Calculated properties

formula, symmetry, case, theory, remark, result, measured
MnCl3 (manganese(III) chloride), -, "freestanding sheet, at the lattice parameters of TiCl3", DFT (LDA), -, largest on-site spin moment 3.514 Bohr magnetons, -
TiCrC2, "R-3m, #166", +0.8% isotropic strain within the (11-20) plane, DFT-PBEsol, -, strain perpendicular to the (11-20) plane -0.474 %, -
HfSn2S4Se2, -, freestanding sheet, DFT-PBEsol, doubtful, electron affinity χ 5.82 eV, -
MgCdTe2, "P3m1, #156", +1.5% [11-20] uniaxial strain, PBE0@PBE, -, "calculated direct gap Eg,dir 2.865 eV", -
LiSbTe2, R-3m, -, DFT-PBE, -, cell volume per atom 28.8 Å^3/atom, -
AlB3N4, "C2/m, #12", at 6 GPa, r2SCAN+rVV10, -, "calculated direct gap Eg,dir 2.599 eV", -
GaAl5N3P3, "P3m1, #156", -, DFT-r2SCAN, without LO-TO splitting, highest-frequency Γ mode without LO–TO splitting 769 cm-1, -
3C-silicon carbide, "F-43m, #216", at 5 GPa, PBE0@PBE, -, calculated band-gap energy 2.89 eV, "SiC (β (cubic, 3C), F-43m) at ambient pressure: band gap 2.3 eV"
Au4Li, R-3m, "-1.5% biaxial strain in the (0001) plane, other dimensions held", DFT-r2SCAN, -, electronic DOS in a window of about ±0.2 eV centered on the Fermi energy 0.257 states/eV per atom, -
beta-silicon nitride, "P63/m, #176", -, DFT-PBE, -, E − E(P31c) -0.01 meV/atom, -
TiPtNi2Si8, "Cmmm, #65", -, WC, -, electronic DOS in a window of about ±0.4 eV centered on the Fermi energy 0.415 states/eV per atom, -
Mg2Cd4Se3Te3, "P3m1, #156", -0.8% [11-20] uniaxial strain, DFT-r2SCAN, doubtful: the differences between the cells may be largely numerical noise or rounding, hole eff. mass (directional harmonic avg.) 0.339 m₀, -